Compound & Space group & Method & Average Co-site bond length (12 nearest neighbors) [Å] \\
\hline
Co1 Ir1 Mo1 & P2_1/m & r²SCAN & 2.639 \\